Ca/Ta co-doped tetragonal Hf$_{0.5}$Zr$_{0.5}$O$_{2}$ (P42/nmc) with 6.25% Ca and 12.5% Ta on the cation sites, stress-free, Hf$_{13}$Zr$_{13}$Ta$_{4}$Ca$_{2}$O$_{64}$ SQS supercell, one configuration by r²SCAN (remark: not checked against measurements; the tetragonal cell is distorted, and is tetragonal only on average) => computed E$_{g}$ (counting any defect levels) 4.4 eV
reaction Ti(N(CH3)2)2Cl2* → Ti(N(CH3)2)Cl2* + N(CH3)2* on Si-terminated C54-TiSi2(111) precovered with 7.3 CH3 per nm², supercell area of 1.36 nm² by RPBE//rev-vdW-DF2 (remark: the layer has a lower arrangement that the search missed; the surface itself rearranges; counts from the reactant's rearranged layer; the top may be too high, as its layer is in a higher form than the reactant's; may include a further rebuilding of the surface; a lower path, on which other bonds change too, may exist) => transition-state energy referenced to the vapor-phase reactant 6.13 eV
α-cristobalite SiO2(101) with 4.9 single silanols per nm², band of the O-H stretch of weakly hydrogen-bonded OH bonded to Si (the higher in wavenumber of 2 such; 2 modes per cell) at the reacting site before the step O-H* + Si(nPr)Cl3 → O-Si(nPr)Cl2* + HCl, 1.6 nm² cell by GGA-PBEsol (remark: not checked against measurements; rough, from few k-points) => IR intensity per cell summed over both in-plane directions 790 km/mol
gas-phase dissociative ionization e⁻ + V(NtBu)Br3 → V(NtBu)Br2 + Br⁺ + 2 e⁻ by B2GP-PLYP-D3(BJ)//ωB97X-D3(BJ) (remark: not checked against measurements; the double hybrid and the other functionals disagree; spin-contaminated) => thermochemical threshold E$_{th}$(0 K) 16.04 eV